When orthorhombic yttrium aluminum carbide YAlC [Cmcm] is calculated with DFT-PBEsol (remark: without LO-TO splitting), the highest phonon wavenumber at q = 0 (without LO–TO splitting) is 608 cm⁻¹.
When orthorhombic Fe-Ni compound Fe₃Ni₂ [Pmna] is calculated with EAM (force field) (remark: without LO-TO splitting), the highest phonon wavenumber at q = 0 (without LO–TO splitting) is 307 cm⁻¹.
When hexagonal Ti-Cu-Ga compound Ti₆CuGa₂ [P6̄2m] is calculated with PET-MAD-S 1.6 (machine-learned potential) (remark: without LO-TO splitting), the highest phonon wavenumber at q = 0 (without LO–TO splitting) is 269 cm⁻¹.
We ran DFT-PBEsol on rhombohedral Ba-Sr-Mg-Pd compound BaSrMgPd [R3m] (remark: without LO-TO splitting) and found that its highest phonon wavenumber at q = 0 (without LO–TO splitting) is 260 cm⁻¹.
When monoclinic tantalum tungsten carbide Ta₄WC₅ [C2/m] is calculated with MACE-MPA-0 (machine-learned potential) (remark: without LO-TO splitting), the highest phonon wavenumber at q = 0 (without LO–TO splitting) is 645 cm⁻¹.
We ran MACE-MPA-0 (machine-learned potential) on monoclinic scandium nickel phosphide ScNi₈P₂ [C2/m] (remark: without LO-TO splitting) and found that its highest phonon wavenumber at q = 0 (without LO–TO splitting) is 418 cm⁻¹.
When monoclinic Ga₆Te₃SeS₂ [Cm] is calculated with PET-OMat-S+D3(BJ) (machine-learned potential) (remark: without LO-TO splitting), the highest phonon wavenumber at q = 0 (without LO–TO splitting) is 310 cm⁻¹.
We ran DFT (r2SCAN) on monoclinic ordered GaP₀.₄As₀.₄Sb₀.₂ [C2] (remark: without LO-TO splitting) and found that its highest phonon wavenumber at q = 0 (without LO–TO splitting) is 359 cm⁻¹.
When Cu2InSeS2 [Cc] is calculated with DFT-PBEsol (remark: without LO-TO splitting), the highest phonon wavenumber at q = 0 (without LO–TO splitting) is 321 cm⁻¹.
When monoclinic Sr-Cu compound Sr₂Cu [C2/m] is calculated with DFT-PBEsol (remark: without LO-TO splitting), the highest phonon wavenumber at q = 0 (without LO–TO splitting) is 178 cm⁻¹.
We ran SevenNet-l3i5 (machine-learned potential) on monoclinic Ta-Nb compound Ta₆Nb [C2/m] (remark: without LO-TO splitting) and found that its highest phonon wavenumber at q = 0 (without LO–TO splitting) is 170 cm⁻¹.
When Ba2MgAu [P4/mmm] is calculated with PET-OMat-S (machine-learned potential) (remark: without LO-TO splitting), the highest phonon wavenumber at q = 0 (without LO–TO splitting) is 142 cm⁻¹.
When trigonal Rh-Co compound Rh₅Co [P3̄m1] is calculated with DFT-PBEsol (remark: without LO-TO splitting), the highest phonon wavenumber at q = 0 (without LO–TO splitting) is 274 cm⁻¹.
When monoclinic AgP₃O₈ [C2/m] is calculated with DFT-PBEsol (remark: without LO-TO splitting), the highest phonon wavenumber at q = 0 (without LO–TO splitting) is 1266 cm⁻¹.
We ran MACE-MPA-0 (machine-learned potential) on hexagonal Y-Ni-In compound YNi₂In [P6₃/mmc] (remark: without LO-TO splitting) and found that its highest phonon wavenumber at q = 0 (without LO–TO splitting) is 193 cm⁻¹.
When orthorhombic ordered Sn₀.₅Ge₀.₂₅Si₀.₂₅O₂ [Imm2] is calculated with rigid-ion Morse (force field) (remark: without LO-TO splitting), the highest phonon wavenumber at q = 0 (without LO–TO splitting) is 972 cm⁻¹.
We ran DFT-PBEsol on cubic Y-Ag-Cu-In compound YAgCuIn [F4̄3m] (remark: without LO-TO splitting) and found that its highest phonon wavenumber at q = 0 (without LO–TO splitting) is 176 cm⁻¹.
When tetragonal Fe-Ga-Al compound Fe₃GaAl₂ [P4/mmm] is calculated with DFT-PBEsol (remark: without LO-TO splitting), the highest phonon wavenumber at q = 0 (without LO–TO splitting) is 345 cm⁻¹.
We ran PET-OMat-S (machine-learned potential) on CdSn5Se6 [C2/m] (remark: without LO-TO splitting) and found that its highest phonon wavenumber at q = 0 (without LO–TO splitting) is 134 cm⁻¹.
When rhombohedral copper iron antimonide CuFeSb [R3m] is calculated with SevenNet-l3i5 (machine-learned potential) (remark: without LO-TO splitting), the highest phonon wavenumber at q = 0 (without LO–TO splitting) is 202 cm⁻¹.
We ran MACE-MPA-0 (machine-learned potential) on ScPdIn2 [Cmcm] (remark: without LO-TO splitting) and found that its highest phonon wavenumber at q = 0 (without LO–TO splitting) is 174 cm⁻¹.
We ran PET-OMat-S (machine-learned potential) on ZrNi2Ge3 [I4/mmm] (remark: without LO-TO splitting) and found that its highest phonon wavenumber at q = 0 (without LO–TO splitting) is 334 cm⁻¹.
When tetragonal magnesium manganese copper sulfide MgMnCu₂S₄ [I4̄2m] is calculated with DFT-PBEsol (remark: without LO-TO splitting), the highest phonon wavenumber at q = 0 (without LO–TO splitting) is 375 cm⁻¹.
When orthorhombic Ti-Ta-Co compound Ti₂TaCo₃ [Imma] is calculated with EAM (force field) (remark: without LO-TO splitting), the highest phonon wavenumber at q = 0 (without LO–TO splitting) is 297 cm⁻¹.